## CaCuF₅ (C2/c, monoclinic), yttrium substitutional on calcium, 1 in 4
N12 results
remark: not the ground state; doubtful: the moment doesn't fit the electron count, so bands are partly filled on this k-mesh
net spin moment of the cell: 6.669 μB
largest spin moment on one atom: 0.969 μB

## AsSeCl (P3m1, trigonal), 2D slab, 2 layers
r2SCAN+D3(BJ) results
mean distance to the nearest neighbour: 2.621 Å
height between the outermost atoms: 9.226 Å
mean spacing of the layers: 6.140 Å

## LiLuS₂ (I4₁/amd, tetragonal)
r2SCAN results
bulk modulus: 64 GPa

## Cd₃ZnSe₄ (P-43m, cubic), neutral zinc self-interstitial, 32-atom cell
DD-RSH-CAM results
theoretical widest gap near the Fermi level: 1.202 eV
theoretical gap between filled and empty levels: 1.202 eV

## BaCdOS, (11-20) film, about 8 Å thick (on the ordered crystal's own axes), with Sr for the outermost Ba
PBEsol results
mean distance to the nearest neighbour: 2.248 Å
height between the outermost atoms: 6.333 Å
distance from a replaced site to the nearest atom of the rest of the film: 2.265 Å

## MnNi3 (I4/mmm), (100) surface, 8.8 Å film
GAM results
remark: doubtful: it includes the strain energy of another functional's geometry
surface energy: 2.05 J/m²

## NpPd₂Ge₂ (I4/mmm, tetragonal)
r2SCAN results
density of states within about 0.2 eV of the Fermi level: 0.679 states/eV per atom
spin polarisation near the Fermi level: 7.70 %
largest spin moment on one atom: 3.830 μB

## Ti₂RuRh (Fm-3m, cubic), neutral ruthenium vacancy, 32-atom cell, from the pure elements
LDA results
remark: doubtful: it includes the strain energy of another functional's geometry
formation energy: 2.12 eV

## CrTi2ZrN4 (P4/mmm), neutral Ti-on-Zr antisite, 32-atom cell, from the pure elements
MACE-MPA-0 (machine-learned potential) results
formation energy: -0.50 eV

## IrGa₄Al (I4/mcm, tetragonal), silicon substitutional on gallium, 1 in 16
HSE06 results
remark: doubtful
density of states within about 0.4 eV of the Fermi level: 0.262 states/eV per atom

## (101)-oriented Hf₅Te₄ surface (I4/m, tetragonal), 14.1 Å film
SOGGA results
density of states within about 0.2 eV of the Fermi level: 0.663 states/eV per atom

## SrO (strontium oxide) (P4₂/mnm, tetragonal)
evGW0@r2SCAN results
theoretical band gap: 3.92 eV
experimental value: SrO (phase not stated): band gap = 5.7 eV (indirect, approximate)

## HfCu₂In, slab model of the (110) surface, about 9 Å thick, with Co for the outermost Cu
r2SCAN results
density of states within about 0.2 eV of the Fermi level: 0.719 states/eV per atom
spin polarisation near the Fermi level: -37.71 %

## Ca2Au3Al4Si2 (Cmmm)
PBEsol results
bulk modulus: 92 GPa

## Y₂AgGe₂ (P4/mbm, tetragonal), neutral nitrogen in an interstitial position, 30-atom cell, from the pure elements
r2SCAN+SOC results
remark: doubtful: it includes the strain energy of another functional's geometry
formation energy: -1.35 eV

## (100)-oriented Pt₂Ni₂Cu₅Al surface (C2, monoclinic), 6.3 Å film
EAM (force field) results
surface energy: 1.89 J/m²

## TaPt₅ (Cmmm, orthorhombic)
EAM (force field) results
volume: 15.5 Å³ per atom

## Cu₄MnHgGe₂Te₈ (Amm2, orthorhombic)
SevenNet-0 (machine-learned potential) results
formation energy: -0.15 eV per atom

## GeP (germanium phosphide), 2D slab
r2SCAN results
lattice constant a: 3.632 Å
height between the outermost atoms: 4.529 Å

## VW₃N₄ (Imm2, orthorhombic)
HSE06 results
theoretical band gap: 0.00 eV

## chalcopyrite silver gallium selenide, tellurium substitutional on selenium, 1 in 16
HSE06 results
theoretical widest gap near the Fermi level: 1.383 eV
theoretical gap between filled and empty levels: 1.383 eV
experimental value: undoped AgGaSe2 (I-42d): band gap = 1.83 eV

## MnAl3 (P42/mnm), (100) surface, 15.5 Å film
PET-OMat-S (machine-learned potential) results
surface energy: 1.64 J/m²

## Sc₂Co₃CuAu₃ (Cm, monoclinic)
r2SCAN results
volume: 15.3 Å³ per atom

## Hf₃Zr₃S₂Se₁₀ (Cm, monoclinic)
rev-vdW-DF2 results
remark: doubtful
mean electron effective mass: 0.43 electron masses